DFT results

optB88-vdW//rev-vdW-DF2 gives the CH2CH(O)CHCH + O → CH2CH(O)CHC + OH reaction with all species adsorbed on Ir(111) (remark: the same calculation in rev-vdW-DF2 missed its lab check) an activation barrier from reactants adsorbed at infinite separation of 1.23 eV.

r2SCAN-D4//ωB97X-D3(BJ) gives F atom elimination from SF4 upon gas-phase electron capture to leave the SF3⁻ anion (remark: not checked against measurements) a thermochemical threshold Eth(0 K) of 1.27 eV.